[PBEsol] dicobalt boride (I4/mcm, No. 140), (101)-oriented surface, 6.4-Å-thick slab: D(E) averaged from about 0.2 eV below to about 0.2 eV above EF = 1.225 states/eV per atom, spin polarisation of the electronic states near the Fermi level = -58.95 %, largest local spin magnetic moment μ_spin = 1.239 Bohr magnetons
[PBEsol] HfVN₂ (P6̄m2, No. 187), (112̄0)-oriented surface, 4.4-Å-thick slab: D(E) averaged from about 0.2 eV below to about 0.2 eV above EF = 0.807 states/eV per atom